Formula & System & Functional & Remark & Result \\
\hline
interstitial H near the interface of amorphous HfO2 on monolayer WS2 & 0.4 Å into the monolayer WS2 from interface 2, bonded to 1 O at charge +1, bonded to 1 Hf at charge -1 & TASK & one site in one model; the same calculation in HSE06 missed its lab check & effective correlation energy U for defect charge q = 0 -2.89 eV \\
Cu interstitial near the amorphous SiO$_{2}$/amorphous InGaZnO$_{4}$ interface & distance to interface 2 = 0.2 Å, in a-InGaZnO$_{4}$, CN(O) = 4 at q = +3, CN(O) = 2 at q = +1 & TASK & one site in one model; not converged with the cell's size & effective correlation energy U for defect charge q = +2 1.65 eV \\
interstitial O near the interface of orthorhombic Hf0.5Zr0.5O2(100) on amorphous SiO2 & 1.0 Å into the amorphous SiO2 from interface 2, bonded to 1 O at charge +2, bonded to 1 Hf + 1 Si at charge -2 & DFT-r2SCAN & one site in one model; includes a wider rearrangement of the stack; the defect moves or rebonds away from this site; its depth differs with its charge; the same calculation in HSE06 missed its lab check & effective correlation energy U for defect charge q = +1 0.42 eV; effective correlation energy U for defect charge q = 0 -0.30 eV; effective correlation energy U for defect charge q = -1 -0.87 eV \\
near-interface V_Ga, fully strained (pseudomorphic) In$_{0.5}$Ga$_{0.5}$As on InP(001) & 8.1 Å deep in In$_{0.5}$Ga$_{0.5}$As, measured from interface 1, 4-fold coordinated by As & TASK & one site in one model; the defect moves or rebonds away from this site; a broken-symmetry spin state; the same calculation in HSE06 missed its lab check & effective correlation energy U for defect charge q = -1 -0.06 eV \\
vacant Ge site near the boundary between Al$_{2}$O$_{3}$ and a Ge(001) substrate & 4-fold Ge-coordinated site in Ge, 7.6 Å away from interface 1, where the upper Ge(001) face meets Al$_{2}$O$_{3}$ & DFT-HSE06 & one site in one model; includes a wider rearrangement of the stack; a nearby site is lower; a lower state of another sort isn't counted; not converged with the cell's size; this method missed its lab check & effective correlation energy U for defect charge q = -3 0.27 eV \\
interstitial H near the interface of amorphous La2O3 on amorphous SiO2 & 5.5 Å into the amorphous La2O3 from interface 1, bonded to 1 La + 1 O at charge +2, bonded to 4 La at charge -1 & TASK & one site in one model; includes a wider rearrangement of the stack; the H stays a proton, with its electrons on the stack's own atoms; not converged with the cell's size; its depth differs with its charge; the same calculation in HSE06 missed its lab check & effective correlation energy U for defect charge q = +1 4.15 eV; effective correlation energy U for defect charge q = 0 -2.66 eV \\
C interstitial near the amorphous HfO$_{2}$/amorphous InGaZn$_{4}$O$_{7}$ interface & 4.5 Å into the amorphous InGaZn4O7 from interface 2, bonded to 3 O at charge +4, bonded to 1 Ga + 2 O at charge +2 & DFT-HSE06 & one site in one model; includes a wider rearrangement of the stack; the defect moves or rebonds away from this site; not converged with the cell's size; this method missed its lab check & effective correlation energy U for defect charge q = +3 -0.70 eV \\
C vacancy near the nitrided SiO$_{2}$/4H-SiC interfaces on both polar faces & 6.4 Å into the 4H-SiC from interface 1, the Si face, (0001), of 4H-SiC against nitrided SiO2, at a site bonded to 4 Si & DFT-HSE06 & one site in one model; this method missed its lab check & effective correlation energy U for defect charge q = +1 0.07 eV; effective correlation energy U for defect charge q = 0 1.23 eV; effective correlation energy U for defect charge q = -1 0.12 eV \\
As on Si's site near the interface of SiO2 on Si(001) (model 3) & within a-SiO$_{2}$, 1.6 Å beyond interface 2, first shell of 4 O & TASK & one site in one model; not converged with the cell's size; the same calculation in HSE06 missed its lab check & effective correlation energy U for defect charge q = 0 0.52 eV \\
interstitial O$_{2}$ in low-density a-InGaZnO$_{4}$ (4.75 g/cm³) & located by a void, where at net charge 0 it sits as triplet molecular O$_{2}$, one end forming a 2.42 Å Zn–O bond and the other O free of metal bonds & HISS & a learned potential made the glass; not checked against measurements, and a related check on crystals missed; one site in one model & effective correlation energy U 0.29 eV \\
a Ga vacancy near the interface of Al2SiO5 on GaN(0001) & 6.1 Å into the GaN from interface 1, the Ga face, (0001), of GaN against Al2SiO5, at a site bonded to 4 N & DFT-HSE06 & one site in one model; the defect moves or rebonds away from this site; a broken-symmetry spin state; this method missed its lab check & effective correlation energy U for defect charge q = +1 -0.28 eV \\
arsenic vacancy (V_As) close to the interface of indium-terminated InAs(001) with Al$_{2}$O$_{3}$ & site 5.1 Å inside InAs from interface 1, where the upper (001) face of InAs, terminated by cations, meets Al$_{2}$O$_{3}$, with 4 In nearest neighbours & DFT-r2SCAN & one site in one model; the defect moves or rebonds away from this site; the same calculation in HSE06 missed its lab check & effective correlation energy U for defect charge q = -2 -0.03 eV \\
interface-adjacent O vacancy for o-HfO$_{2}$(100) on a-SiO$_{2}$ & within a-SiO$_{2}$, 5.7 Å beyond interface 1, first shell of 2 Si & HISS & one site in one model; includes a wider rearrangement of the stack; the same calculation in HSE06 missed its lab check & effective correlation energy U for defect charge q = +1 -1.25 eV \\
N vacancy close to the Al$_{0.25}$Ga$_{0.75}$N(0001)/Al$_{2}$O$_{3}$ interface & depth 3.5 Å in Al$_{0.25}$Ga$_{0.75}$N, interface 2 = N-polar (000$\bar{1}$) Al$_{0.25}$Ga$_{0.75}$N meeting Al$_{2}$O$_{3}$, 4 Ga nearest neighbours & DFT-HSE06 & one site in one model; not converged with the cell's size; this method missed its lab check & effective correlation energy U for defect charge q = +2 -0.33 eV \\
interstitial O in non-crystalline In-Zn oxide of metal ratio In:Zn = 5:1 & at a site where it rests at charge 0 as a peroxide ion, with O bonded to In at 2.31 Å, In at 2.36 Å, In at 2.42 Å, and O bonded to Zn at 2.06 Å, In at 2.20 Å, In at 2.39 Å & HSE06 (relaxed in HSE06) & a learned potential made the glass; not checked against measurements, and a related check on crystals missed; one site in one model; a lower form of another sort isn't counted & effective correlation energy U -1.12 eV \\
O vacancy close to the GaAs(110)/HfO$_{2}$ interface & 3.2 Å into the amorphous HfO$_{2}$ from interface 1, the upper (110) face of GaAs against HfO$_{2}$, at a site bonded to 4 hafnium atoms & HISS & one site in one model; a lower structure may be missing; the same calculation in HSE06 missed its lab check & effective correlation energy U for defect charge q = +1 0.13 eV \\
interface-adjacent O vacancy for o-HfO$_{2}$(100) on a-Al$_{2}$O$_{3}$ & distance into orthorhombic HfO$_{2}$ from interface 2: 2.1 Å, site with 3 Hf bonds & TASK & one site in one model; the same calculation in HSE06 missed its lab check & effective correlation energy U for defect charge q = +1 0.51 eV; effective correlation energy U for defect charge q = 0 1.39 eV; effective correlation energy U for defect charge q = -1 -0.20 eV \\
O_i in a-In-Ga-Zn-O (In:Ga:Zn = 1:3:2) & at a site where it rests at charge 0 as a peroxide ion, with O bonded to Ga at 1.94 Å, Ga at 2.12 Å, and O bonded to Zn at 2.02 Å, Ga at 2.16 Å, Zn at 2.19 Å & HISS & a learned potential made the glass; not checked against measurements, and a related check on crystals missed; a single hole may be bound too weakly; one site in one model; a lower form of another sort isn't counted & effective correlation energy U -0.80 eV \\
Mg-on-In substitutional defect near the amorphous HfO$_{2}$/amorphous In$_{3}$GaZn$_{2}$O$_{8}$ heterointerface & within a-In$_{3}$GaZn$_{2}$O$_{8}$, 1.1 Å beyond interface 2, first shell of 6 O & HISS & one site in one model; involves a charge at which the stack's own anions bond to each other; not converged with the cell's size; the same calculation in HSE06 missed its lab check & effective correlation energy U for defect charge q = 0 -0.71 eV \\
an O vacancy near the interface of Al2O3 on As-terminated GaAs(001) & 2.5 Å into the amorphous Al2O3 from interface 1, the upper As-terminated (001) face of GaAs against Al2O3, at a site bonded to 3 Al & DFT-HSE06 & one site in one model; a lower structure may be missing; this method missed its lab check & effective correlation energy U for defect charge q = +1 -0.38 eV \\
an O vacancy near the interface of SiO2 on the polar faces of Al0.25Ga0.75N & 2.6 Å into the amorphous SiO2 from interface 1, the metal face, (0001), of Al0.25Ga0.75N against SiO2, at a site bonded to 2 Si & DFT-r2SCAN & one site in one model; the same calculation in HSE06 missed its lab check & effective correlation energy U for defect charge q = +1 -0.81 eV \\
interstitial O in non-crystalline In-Ga oxide of metal ratio In:Ga = 3:1 & at a site where it rests at charge 0 as a peroxide ion, with O bonded to In at 2.16 Å, In at 2.25 Å, In at 2.45 Å, and O bonded to Ga at 2.01 Å, In at 2.10 Å & DFT-HSE06 & a learned potential made the glass; not checked against measurements, and a related check on crystals missed; a single hole may be bound too weakly; one site in one model; a lower form of another sort isn't counted & effective correlation energy U -1.64 eV \\
interstitial In near the interface of amorphous Al2O3 on amorphous InGa3Zn2O8 & 5.7 Å into the amorphous InGa3Zn2O8 from interface 2, bonded to 6 O at charge +3, bonded to 1 In + 3 O at charge +1 & TASK & one site in one model; not converged with the cell's size; the same calculation in HSE06 missed its lab check & effective correlation energy U for defect charge q = +2 -0.70 eV \\
oxygen vacancy (V_O) close to the interface between amorphous La$_{2}$O$_{3}$ and amorphous HfO$_{2}$ & within a-HfO$_{2}$, 5.2 Å beyond interface 2, first shell of 3 Hf & DFT-r2SCAN & one site in one model; includes a wider rearrangement of the stack; not converged with the cell's size; the same calculation in HSE06 missed its lab check & effective correlation energy U for defect charge q = 0 0.57 eV \\